Crystal & Case & Theory & Remark & Total energy with respect to the rutile phase [meV per formula unit] \\
\hline
TiO$_2$ (anatase, 8 f.u.) with V on 1 of the Ti sites and N on 1 of the O sites & most stable arrangement identified, cell fully relaxed at 0 GPa & DFT-PBEsol & the same calculation in r2SCAN+rVV10 missed its lab check; these methods wrongly put other TiO2 phases below rutile & -50.8 \\
α-PbO$_2$-type TiO$_2$ with 1 Mg substituted for Ti and 1 O vacancy per 12 formula units & most stable arrangement identified, cell fully relaxed at 0 GPa & DFT-PBEsol & the same calculation in r2SCAN+rVV10 missed its lab check; these methods wrongly put other TiO2 phases below rutile; the α-PbO2-type cell's phonons weren't tested & -4.5 \\
α-PbO2-type TiO2 with 2 Al for Ti and 1 O vacancy in 8 formula units & lowest arrangement found, stress-free & DFT-PBEsol & the same calculation in r2SCAN+rVV10 missed its lab check; a lower form of the rutile cell exists; a lower form of the α-PbO2-type cell exists; these methods wrongly put other TiO2 phases below rutile; the α-PbO2-type cell's phonons weren't tested & 17.4 \\
oxygen-deficient brookite TiO$_2$ with 1 O vacancy and 1 Ti-site Zn per 16 f.u. & most stable arrangement identified, cell fully relaxed at 0 GPa & HSE06 on r²SCAN+rVV10 geometries & the same calculation in r2SCAN+rVV10 missed its lab check; these methods wrongly put other TiO2 phases below rutile; the brookite cell's phonons weren't tested & -31.8 \\
oxygen-deficient brookite TiO$_2$ with 1 O vacancy and 2 Ti-site Sc per 16 f.u. & most stable arrangement identified, cell fully relaxed at 0 GPa & HSE06 on r²SCAN+rVV10 geometries & the same calculation in r2SCAN+rVV10 missed its lab check; the rutile cell can't hold a distortion that may lower it; these methods wrongly put other TiO2 phases below rutile; the brookite cell's phonons weren't tested & -46.7 \\
8-formula-unit anatase TiO$_2$ cell containing 2 In_Ti and 1 oxygen vacancy (V_O) & most stable arrangement identified, cell fully relaxed at 0 GPa & DFT-PBEsol & the same calculation in r2SCAN+rVV10 missed its lab check; the anatase cell is probably only metastable; the anatase cell is partly reconstructed; these methods wrongly put other TiO2 phases below rutile & -12.6 \\
α-PbO$_2$-phase TiO$_2$ with 2 Ga on the Ti sublattice and 2 Cl on the O sublattice per 8-f.u. supercell & most stable arrangement identified, cell fully relaxed at 0 GPa & DFT (LDA) & the same calculation in r2SCAN+rVV10 missed its lab check; the α-PbO2-type cell is partly reconstructed; these methods wrongly put other TiO2 phases below rutile; the α-PbO2-type cell's phonons weren't tested & 1.7 \\
α-PbO$_2$-type TiO$_2$ with 1 In and 1 Sb both substituting for Ti per 8 formula units & most stable arrangement identified, cell fully relaxed at 0 GPa & DFT-PBEsol & the same calculation in r2SCAN+rVV10 missed its lab check; these methods wrongly put other TiO2 phases below rutile; the α-PbO2-type cell's phonons weren't tested & -28.5 \\
anatase TiO2 with 4 Ga for Ti and 4 Sb for Ti in 8 formula units & lowest arrangement found, stress-free & DFT-PBEsol & the same calculation in r2SCAN+rVV10 missed its lab check; these methods wrongly put other TiO2 phases below rutile & 191.1 \\
anatase TiO$_2$ co-doped with 2 Sc and 2 Ta on Ti sites per 8 formula units & most stable arrangement identified, cell fully relaxed at 0 GPa & r²SCAN+rVV10 & this method missed its lab check; these methods wrongly put other TiO2 phases below rutile & 9.9 \\
16-formula-unit anatase TiO$_2$ cell containing 1 Mg_Ti and 1 oxygen vacancy (V_O) & most stable arrangement identified, cell fully relaxed at 0 GPa & DFT (LDA) & the same calculation in r2SCAN+rVV10 missed its lab check; these methods wrongly put other TiO2 phases below rutile & -10.9 \\
oxygen-deficient brookite TiO$_2$ with 1 O vacancy and 2 Ti-site Dy per 8 f.u. & most stable arrangement identified, cell fully relaxed at 0 GPa & r²SCAN+rVV10 & this method missed its lab check; the brookite cell is probably only metastable; the brookite cell is partly reconstructed; these methods wrongly put other TiO2 phases below rutile; the brookite cell's phonons weren't tested & -78.5 \\
α-PbO$_2$-type TiO$_2$ with 1 Sc and 1 Ta both substituting for Ti per 16 formula units & most stable arrangement identified, cell fully relaxed at 0 GPa & DFT-PBEsol & the same calculation in r2SCAN+rVV10 missed its lab check; these methods wrongly put other TiO2 phases below rutile; the α-PbO2-type cell's phonons weren't tested & -24.9 \\
α-PbO2-type TiO2 with 2 B for Ti and 1 O vacancy in 16 formula units & lowest arrangement found, stress-free & DFT (LDA) & the same calculation in r2SCAN+rVV10 missed its lab check; these methods wrongly put other TiO2 phases below rutile; the α-PbO2-type cell's phonons weren't tested & 7.4 \\
brookite TiO2 with 2 Al for Ti and 2 Cl for O in 8 formula units & most stable arrangement identified, cell fully relaxed at 0 GPa & HSE06 on r²SCAN+rVV10 geometries & the same calculation in r2SCAN+rVV10 missed its lab check; these methods wrongly put other TiO2 phases below rutile; the brookite cell's phonons weren't tested & -56.1 \\
α-PbO2-type TiO2 with 1 Pb for Ti and 1 O vacancy in 8 formula units & lowest arrangement found, stress-free & DFT-PBEsol & the same calculation in r2SCAN+rVV10 missed its lab check; the rutile cell is partly reconstructed; the α-PbO2-type cell is partly reconstructed; these methods wrongly put other TiO2 phases below rutile; the α-PbO2-type cell's phonons weren't tested & -57.4 \\